{"formula": "diamond cubic Si", "case": "interstitial magnesium, charge state +2", "xc": "HSE06 (partly with r²SCAN force constants) + T-matrix", "remark": "not checked against measurements", "minimum resonant phonon-scattering frequency, sharp or broad, from the phase shifts δ(ω) [THz]": 7.2}
{"formula": "Mo3Si", "sg": "Pm-3n", "case": "Cr3Si-type, uniaxial tension along [110], other stress components relaxed", "xc": "r²SCAN", "remark": "past the first instability in r2SCAN", "smallest molybdenum–silicon separation at maximum stress between atoms that were neighbours at zero strain [Å]": 2.57, "maximum Mo–Si bond length at peak stress (bonds as defined in the unstrained crystal) [Å]": 3.38, "minimum Mo–Mo distance at maximum stress among atoms that are neighbors in the unstrained crystal [Å]": 2.33, "largest separation of initially neighboring molybdenum atoms at the highest stress reached [Å]": 2.70}
{"formula": "AlF3 in the amorphous phase", "case": "ligand transfer F* + B(CH3)3 → CH3* + BF(CH3)2, which hands CH3 to a top Al atom (originally bonded to 5 F), in-plane supercell area: 1.39 nm2", "xc": "transition-state theory on RPBE//r²SCAN+rVV10", "remark": "r2SCAN+rVV10 missed its lab check on barriers; a higher saddle may lie on the way; one site of one small amorphous model", "log10 of the reaction rate per free site (s⁻¹) from the gas at 1 Torr and 150 °C": -13.6, "log10 of the reaction rate per free site (s⁻¹) from the gas at 1 Torr and 250 °C": -11.0, "log10 of the reaction rate per free site (s⁻¹) from the gas at 1 Torr and 350 °C": -9.2}
{"formula": "4H-SiC", "case": "complex of a silicon vacancy defect and a titanium-for-silicon substitution, most stable configuration of each charge state", "xc": "HSE06", "remark": "not checked against measurements", "P_min (q = -2, EF at VBM), lowest principal value of the elastic dipole tensor Pij (P > 0 for expansion) [eV]": 7.5, "median eigenvalue of Pij for q = -2 and EF = Ev (positive = lattice expansion) [eV]": 11.4, "largest principal value of the elastic dipole tensor in charge state -2 with the Fermi level at the VBM (positive for lattice expansion) [eV]": 16.5}
{"formula": "otherwise clean Ge(001)-2×1", "case": "reaction F* + H* → HF(g) (recombinative desorption) at facing atoms of two dimer rows (Ge-F and Ge-H), 2.56 nm² cell", "xc": "r²SCAN+rVV10", "R(F-H) in the transition-state geometry, new bond [Å]": 1.30, "transition-state interatomic distance of the Ge–H bond broken in the reaction [Å]": 1.80, "transition-state interatomic distance of the Ge–F bond broken in the reaction [Å]": 2.09, "lower bound on the imaginary vibrational wavenumber of the transition state [cm-1]": 1155}
{"formula": "cleavage of the AlBr3–O(THF) dative bond in gas-phase AlBr3(thf), giving AlBr3 + THF", "case": "thf: tetrahydrofuran", "xc": "CCSD(T)//ωB97X-D3(BJ)", "remark": "not checked against measurements", "D_0 [eV]": 1.59}
{"formula": "zincblende AlAs", "case": "interstitial phosphorus, [defect] = 1×10²⁰ cm⁻³, q = -1, ignoring scattering from mobile carriers", "xc": "PBEsol (partly with r²SCAN force constants) + T-matrix and Boltzmann transport", "remark": "the same calculation in r2SCAN missed its lab check on dopants that give free carriers; the defect's scattering is probably a little low; from a small supercell, whose images affect the defect strongly", "mode-averaged phonon-defect scattering rate at 0.5 THz with only the interatomic force constants (IFCs) perturbed [ns⁻¹]": 0.10, "mode-averaged phonon-defect scattering rate at 1 THz with only the interatomic force constants (IFCs) perturbed [ns⁻¹]": 2.5, "mode-averaged phonon-defect scattering rate at 1.5 THz with only the interatomic force constants (IFCs) perturbed [ns⁻¹]": 29, "mode-averaged phonon-defect scattering rate at 2 THz with only the interatomic force constants (IFCs) perturbed [ns⁻¹]": 100, "mode-averaged phonon-defect scattering rate at 3 THz with only the interatomic force constants (IFCs) perturbed [ns⁻¹]": 86, "mode-averaged phonon-defect scattering rate at 4 THz with only the interatomic force constants (IFCs) perturbed [ns⁻¹]": 82}
{"formula": "IrAl3", "sg": "P63/mmc", "case": "Na3As-type phase, under pure shear stress on (11-20) along [1-100]", "xc": "r²SCAN", "minimum phonon frequency over q-points commensurate with a small supercell at a shear strain of 18.7% (excluding acoustic modes at Γ, imaginary given as negative) [THz]": 1.35}
{"formula": "AgCl(100)", "case": "reaction Ag* + DME(g) → Ag(DME)* (DME = 1,2-dimethoxyethane) at a top Ag atom (originally bonded to 4 Cl), in-plane supercell area: 1.81 nm2", "xc": "r²SCAN+rVV10", "remark": "not checked against measurements; the whole slab distorted, so it may not be the real surface", "reaction energy of the ligand's uptake [eV]": -0.84}
{"formula": "(110) face of GaAs whose topmost Ga atoms each carry one OH and whose topmost As atoms each carry one H", "case": "band of the Ga-O stretch of OH bonded to Ga (5 modes per cell) at the reacting site before the step O-H* + MoO2Cl2 → O-MoO2Cl* + HCl, slab model with a cell area of 1.4 nm²", "xc": "PBEsol", "average length of the stretching bonds [Å]": 1.819}
{"formula": "SiHCl3 adsorbed on Co/Si-terminated CoSi(100) precovered with 1.3 iPr-amd per nm²", "case": "1.56 nm² cell, iPr-amd: N,N'-diisopropylacetamidinate", "xc": "r²SCAN+rVV10//rev-vdW-DF2", "remark": "the same calculation in rev-vdW-DF2 missed its lab check on clean surfaces; a pose with a barely broken bond is lower; an adsorbed state may be short-lived; it may split as it lands; the slab's lower magnetic state isn't used; the clean surface's cell may differ in width; it binds differently on the clean surface", "change in adsorption energy relative to the clean surface (positive = weaker binding) [eV]": 0.69}
{"formula": "gas-phase dissociative ionization e⁻ + C2F5CH=CH2 → C2F5 + C2H3⁺ + 2 e⁻", "case": "parent molecule: 3,3,4,4,4-pentafluoro-1-butene", "xc": "CCSD(T)//ωB97X-D3(BJ)", "0 K thermochemical threshold energy [eV]": 13.19}